rev-vdW-DF2 run on reaction Ru(cymene)(chd)* → Ru(chd)* + cymene* on Ru(10-15), chd: 1,3-cyclohexadiene, cymene: p-cymene (remark: the barrier may be too low, as DFT didn't follow the whole path) finished: transition-state imaginary-mode wavenumber with immobile slab atoms, sign dropped = 53 cm⁻¹, zero-point energy contribution to the forward activation barrier = -0.06 eV